{"formula": "In₂NSb", "sg": "R3̄m", "xc": "DFT-PBE", "formation energy [eV per atom]": 0.33}